- H at the coincidence interface of Ru(0001) with O-terminated α-quartz SiO2(0001), most stable interstitial site, one solute atom per 0.82 nm², matched at 13:4 surface cells, rotated by 13.9°, SiO2 strained by -0.9% and -0.9%: r2SCAN meta-GGA (remark: not checked against measurements; an idealized interface, with no sites tried inside the SiO2; includes a shift of the silica, which depends on the coverage) segregation energy with respect to the interstitial solute in bulk Ru (negative if bound) -1.33 eV